First-principles data

Compound, Space group, Case, Theory, Remark, Result
Y2H2ClI3, P3m1, "neutral I-on-Cl antisite, 32-atom cell, from the pure elements", r2SCAN+D3(BJ), -, energy of formation 1.0 eV
trigonal NiCoFeMn, P3m1, -, DFT (r2SCAN), doubtful; without LO-TO splitting, highest-frequency Γ mode without LO–TO splitting 292 1/cm
FeMn3, -, "thin (0001)-oriented layer, t_film ≈ 12 Å, surface ∥ parent {0001}_hex", DFT (PBEsol), -, work function 5.1 eV
orthorhombic Sn2Pd5, Ibam, -, DFT (PBEsol), -, average DOS within approximately ±0.4 eV of the Fermi level 0.393 states/eV per atom
triclinic Ti3Zr4N7, P-1, "bismuth-for-titanium substitution (site 2 of 2), 1 in every 6 substituted", DFT (r2SCAN), -, "unit-cell parameter a 3.204 Å; b lattice parameter 7.161 Å; cell length c 7.807 Å; doped-site bond distance d_avg, averaged over the 6 nearest neighbours 2.362 Å; relative change in mean atomic volume 4.817 %"
Sr3SiO, Pnma, "S substituting for O, 1 in 8", DFT (r2SCAN), -, "unit-cell parameter a 7.285 Å; b lattice parameter 10.22 Å; cell length c 7.182 Å; doped-site bond distance d_avg, averaged over the 6 nearest neighbours 2.808 Å; relative change in mean atomic volume 4.123 %"
monoclinic Hf3BSe3, P2_1/m, "neutral boron vacancy defect, 28 atoms per supercell", DFT (r2SCAN), -, average DOS within approximately ±0.4 eV of the Fermi level 0.263 states/eV per atom
monoclinic Al5Cu4Co, C2/m, "(100) surface plane, 15.0 Å thick film", hybrid DFT (HSE06), -, calculated bandgap energy 0.0 eV